Q: What does r²SCAN on r²SCAN+rVV10 geometries give for an F atom (in F2S; bonded to S; one of 2 alike) of reacted SF4 (split into F2OS (with O from the slab, with no bond to the surface), HF (with H from the slab, with no bond to the surface) and F (on Al)) on amorphous Al2O3 with 7.2 OH per nm² (coverage 0.90 per nm²) (remark: one small patch, and a learned potential made the glass; the surface is metastable, as it has a lower form; other products may be lower)?
A: The Bader charge of F (ground state) is -0.68 e, the Bader charge of F (with the core hole, counting its charge) is 0.04 e and the adsorbate's gain of Bader electrons with the core hole (which overstates the charge transfer) is 0.22.

Task: estimate the r²SCAN on r²SCAN+rVV10 geometries result for an F atom (bonded to C; one of 2 alike) of intact adsorbed CF2 on bare (110) face of RuAl (surface coverage 1.00 nm⁻²) (remark: at best metastable, as a reacted form is lower).
Answer: Bader charge of F (ground state) -0.68 e, Bader charge of F (with the core hole, counting its charge) -0.01 e and adsorbate's gain of Bader electrons with the core hole (which overstates the charge transfer) 0.65

Q: What does rev-vdW-DF2 give for the transition state for diffusion of F into the Ir(111) surface (the most weakly bound atom of an adsorbed layer of 10.3 F atoms/nm² (6 per cell), with the others left on the surface, between its most stable site on the surface and that 2.15 to 4.3 Å deep) (remark: the saddle leads to a state with a displaced host atom)?
A: The Bader charge of F is -0.62 e.

Task: estimate the r²SCAN on r²SCAN+rVV10 geometries result for an F atom (in F4W; bonded to W, and to Si of the surface) of reacted WF6 (split into F4W (on N and Si) and 2 × F (on Si)) on bare β-Si3N4(0001) (coverage 0.67 per nm²) (remark: the surface is metastable, as it has a lower form; other products may be lower).
Answer: Bader charge of F (ground state) -0.82 e, Bader charge of F (with the core hole, counting its charge) -0.07 e and adsorbate's gain of Bader electrons with the core hole (which overstates the charge transfer) 0.24

Q: What does r²SCAN on r²SCAN+rVV10 geometries give for an F atom (bonded to Si; one of 2 alike) of intact adsorbed SiF2 on adsorbate-free Ru(0001) (surface coverage 0.99 nm⁻²)?
A: The Bader charge of F (ground state) is -0.85 e, the Bader charge of F (with the core hole, counting its charge) is -0.07 e, the adsorbate's gain of Bader electrons with the core hole (which overstates the charge transfer) is 0.81 and the range of the initial-state F 1s shifts over the like atoms (highest less lowest) is 0.23 eV.

Task: estimate the r²SCAN on r²SCAN+rVV10 geometries result for an F atom (bonded to Hf of the surface; accepting an H bond from O) of reacted HF (split into F (on Hf) and H (on O)) on hydroxylated m-HfO$_2$($\bar{1}$11) with terminal and bridging OH coverages of 2.3 and 2.3 nm⁻² (surface coverage 0.76 nm⁻²) (remark: other products may be lower).
Answer: Bader charge of F (ground state) -0.77 e, Bader charge of F (with the core hole, counting its charge) 0.00 e and adsorbate's gain of Bader electrons with the core hole (which overstates the charge transfer) 0.23

Q: What does r²SCAN on r²SCAN+rVV10 geometries give for an F atom (in C4F4; bonded to C; F-C 1.31 Å; one of 2 alike) of reacted hexafluorobutadiene (split into 2 × F (on Al) and C4F4 (on Al and Ni)) on bare (110) face of NiAl (surface coverage 1.08 nm⁻²) (remark: other products may be lower)?
A: The Bader charge of F (ground state) is -0.64 e, the Bader charge of F (with the core hole, counting its charge) is 0.05 e, the adsorbate's gain of Bader electrons with the core hole (which overstates the charge transfer) is 0.67 and the range of the initial-state F 1s shifts over the like atoms (highest less lowest) is 0.22 eV.

Task: estimate the r²SCAN on r²SCAN+rVV10 geometries result for an F atom (bonded to Al, and to Cu of the surface) of intact adsorbed AlMe2F on adsorbate-free Cu(111) (surface coverage 1.14 nm⁻²).
Answer: Bader charge of F (ground state) -0.86 e, Bader charge of F (with the core hole, counting its charge) -0.08 e and adsorbate's gain of Bader electrons with the core hole (which overstates the charge transfer) 0.43

Q: What does r2SCAN give for F on O's site next to a vacancy of La in hexagonal La2O3 [P-3m1] (charge -2, on the O site with 4 La at 2.37 to 2.45 Å, atom: F with 3 La at 2.47 to 2.50 Å and 3 O at 2.81 to 3.07 Å, part of the defect)?
A: The Bader charge of F (ground state) is -0.83 e.

Q: What does r²SCAN on r²SCAN+rVV10 geometries give for an F atom (in a molecule with no bond to the surface; bonded to C; F-C 1.31 Å; one of 4 alike) of intact adsorbed hexafluorobutadiene on amorphous SiO$_2$ surface at a coverage of 4.1 OH per nm² (surface coverage 0.69 nm⁻²) (remark: one small patch, and a learned potential made the glass; the surface is metastable, as it has a lower form)?
A: The Bader charge of F (ground state) is -0.66 e, the Bader charge of F (with the core hole, counting its charge) is 0.06 e, the adsorbate's gain of Bader electrons with the core hole (which overstates the charge transfer) is 0.04 and the range of the initial-state F 1s shifts over the like atoms (highest less lowest) is 0.12 eV.

Task: estimate the r²SCAN on r²SCAN+rVV10 geometries result for an F atom (bonded to C) of intact adsorbed CF3COOH on bare (100) face of TiN (surface coverage 0.86 nm⁻²) (remark: at best metastable, as a reacted form is lower).
Answer: Bader charge of F (ground state) -0.66 e

Task: estimate the r2SCAN result for interstitial F next to interstitial H in bixbyite In2O3 [Ia-3] (charge 0, atom: F with 3 In at 2.14 to 2.43 Å and 5 O at 2.45 to 2.72 Å, part of the defect).
Answer: Bader charge of F (ground state) -0.80 e

Q: What does r2SCAN give for F on O's site next to Ge on Zr's site in monoclinic ZrO2 [P21/c] (charge +1, on the O site with 3 Zr at 2.05 to 2.16 Å, atom: F with 2 Zr at 2.20 to 2.27 Å, 1 Ge at 2.39 Å and 5 O at 2.60 to 2.80 Å, part of the defect)?
A: The Bader charge of F (ground state) is -0.80 e.

Q: What does r²SCAN on r²SCAN+rVV10 geometries give for an F atom (bonded to Si of the surface; one of 2 alike) of reacted XeF2 (split into Xe (on Ni) and 2 × F (on Si)) on bare NiSi(010), in the setting Pnma, whose b is the shortest axis (coverage 0.89 per nm²) (remark: the thin slab distorts; the surface is metastable, as it has a lower form; other products may be lower)?
A: The Bader charge of F (ground state) is -0.87 e, the Bader charge of F (with the core hole, counting its charge) is -0.08 e and the adsorbate's gain of Bader electrons with the core hole (which overstates the charge transfer) is 0.26.

Task: estimate the r²SCAN on r²SCAN+rVV10 geometries result for a surface F atom (bonded to Si of the adsorbate; 0.5 Å above the adsorbate-free surface's top heavy atom) beside reacted SiHMe3 (split into C3H9FSi (with F from the slab, with no bond to the surface) and H (on Si)) on (2×1)-reconstructed Si(100) surface with each dimer atom capped by one F (surface coverage 0.85 nm⁻²) (remark: other products may be lower).
Answer: Bader charge of F (ground state) -0.88 e and Bader charge of F (with the core hole, counting its charge) -0.07 e

Q: What does r²SCAN on r²SCAN+rVV10 geometries give for an F atom (bonded to 3 Mo of the surface; one of 6 alike) of reacted SF6 (split into S (on Mo) and 6 × F (on Mo)) on adsorbate-free Mo(110) (surface coverage 0.89 nm⁻²) (remark: other products may be lower)?
A: The Bader charge of F (ground state) is -0.74 e, the Bader charge of F (with the core hole, counting its charge) is -0.07 e, the adsorbate's gain of Bader electrons with the core hole (which overstates the charge transfer) is 0.38 and the range of the initial-state F 1s shifts over the like atoms (highest less lowest) is 0.16 eV.